Compound; System; Functional; Remark; Result
gas-phase dissociative ionization e⁻ + GeH3(NEtMe) → GeH3⁺ + NEtMe + 2 e⁻; -; r2SCAN-D4//ωB97X-D3(BJ); not checked against measurements; 0 K thermochemical threshold energy 10.84 eV
bixbyite diindium trioxide; tin at the indium position, +1 charge state, on the S6 indium site; hybrid DFT (HSE06); -; "Sn self-force constant along the softest principal axis 17.8 eV/Å²; Sn self-force constant in the principal direction of intermediate stiffness 27.4 eV/Å²; largest eigenvalue of the on-site force-constant matrix of Sn 27.4 eV/Å²"
amorphous Al2O3 surface at a coverage of 7.2 OH per nm²; "C atom (bonded to 3 H and Si; one of 3 alike) of intact adsorbed SiMe3(OH), areal coverage of 0.90 per square nanometer"; r2SCAN ΔSCF on r2SCAN+rVV10 geometries; "its lab check passed, but had no case like this; one small patch, and a learned potential made the glass; the surface is metastable, as it has a lower form"; C 1s XPS peak position on a binding-energy scale zeroed at the adsorbate-free surface's vacuum level and calibrated with one measured line 290.11 eV
bare Ru(0001) surface; "Hf(NO3)4 adsorbed on a full inhibitor layer of acetylacetone (enol) (bound by Hacac → C5H7O2* + ½ H2; 2.5 per nm²), surface cell area 1.57 nm², p = 10 Pa"; transition-state theory on optB88-vdW//r2SCAN+rVV10; "not checked against measurements; it binds more strongly between the inhibitors; the adsorbed precursor is ionized, so this holds only at about one per cell; with estimated vibrations"; log10 of the equilibrium site occupancy (fraction of sites) by the intact molecule at 250 °C, neglecting reactions -3.2
SiCl3F adsorbed on Si-terminated tetragonal WSi2(112); -; rev-vdW-DF2; -; "adsorption zero-point energy difference, adsorbed minus free state 0.02 eV; net Bader charge of the adsorbate -0.04 e; work-function difference between the surface with and without the adsorbate, one adsorbate per 1.24 nm² 0.08 eV; highest harmonic vibrational frequency of the adsorbate 899 1/cm"
CH3CH2CH3 adsorbed on Ir(111); -; optB88-vdW//rev-vdW-DF2; the same calculation in rev-vdW-DF2 missed its lab check; "E_ad (negative = bound) -0.49 eV; ΔE_form (ref. CH4(g) and H2(g)) 0.85 eV"
a Ru vacancy in a stack of amorphous SiO2 between Ru(0001) electrodes with 1.1 more O per nm²; 4.2 Å inside the electrode from interface 1, at a site bonded to 12 Ru, 10.5×10¹³ per cm²; hybrid DFT (HSE06); "one site in one model; run without spin; only its sign was checked against measurements"; ΔΦ_e, positive for increasing effective work function -0.02 eV
cleavage of free CHF2CHF2⁺ into CHF2CF2 and H with the charge retained on the H fragment; parent molecule: 1,1,2,2-tetrafluoroethane; ωB97M-V//ωB97X-D3(BJ); not checked against measurements; dissociation energy at 0 K 6.42 eV
Gd-doped tetragonal (P42/nmc) ZrO2 with Gd on 12.5% of cation sites and compensating vacancies on 3.12% of O sites; polar-phase (111) in-plane lattice, ε_∥ = 0%, this phase in its lowest-energy epitaxial orientation, single quasirandom Zr28Gd4O62 supercell; r2SCAN+rVV10; "this method missed its lab check; the tetragonal cell is distorted, and is tetragonal only on average"; "mean strain-clamped static permittivity, electronic plus ionic 32.7; zero-frequency out-of-plane permittivity, strain-clamped, with the fourfold axis roughly 55° from the film normal 29.6; minimum principal static dielectric constant (clamped, constant strain) 28.8; intermediate principal static κ at fixed strain 32.2; maximum principal static dielectric constant, strain-clamped 37.1"
TiCl4 adsorbed on bare NiO(100); coverage 0.73 per nm², intact; r2SCAN+rVV10; no Hubbard U; "shortest Cl-Ni bond length between adsorbate and surface 2.42 Å; shortest Ti-O bond length between adsorbate and surface 1.79 Å; largest change in Ti-Cl bond length on adsorption 0.158 Å"
amorphous SiO2 with 4.1 OH per nm²; etch step (*O)3Si(OH) + HCl(g) → (*O)2SiCl(OH) + *OH (HCl breaking the Si-O back bond), at a site where one Si atom starts bonded to O at 1.59, O at 1.61, O at 1.64, O at 1.65 Å, 1.45 nm² cell; r2SCAN+rVV10; "one patch of a glass that a learned potential made; one site of one small amorphous model; the surface is metastable, as it has a lower form"; "Si-Cl separation at the saddle point (bond formed in the reaction) 2.60 Å; O-H separation at the saddle point (bond formed in the reaction) 1.02 Å; Cl-H separation at the saddle point (bond broken in the reaction) 1.91 Å; Si-O separation at the saddle point (bond broken in the reaction) 1.76 Å; lower bound on ν‡, the imaginary frequency at the saddle point 114 1/cm"
interstitial H in amorphous Ga-Zn-O with an Ga/Zn atomic ratio of 1/5; defect charge -1, hydroxyl bridging Ga and Zn via its O, with bonds of 1.92 and 2.01 Å respectively, H to next O 1.79 Å; DFT (r2SCAN); "a learned potential made the glass; this method's wavenumbers just missed their lab check"; "harmonic O–H stretch wavenumber 3315 1/cm; bond length d(O-H) 0.985 Å; Bader charge on H 0.61 e"